Simulation summary

LAK on r²SCAN geometries predicts that a Zn atom (bonded to 4 O; 3.86 Å from the defect) at an O vacancy with one H 3.6 Å away (charge -1; as H on metal; the missing O was bonded to 4 Zn; the metals nearest to the vacant site are Zn at 1.6 Å, In at 1.6 Å, Zn at 1.9 Å, Zn at 3.3 Å and Zn at 3.5 Å) in amorphous In-Ga-Zn-O (In:Ga:Zn = 1:3:6) (remark: such values missed their lab check; a learned potential made the glass; metals trap two of the electrons, and in HSE06 such forms are almost never as stable as charge +1) has a ⁶⁷Zn quadrupole coupling constant (C_Q) of 27.1 MHz.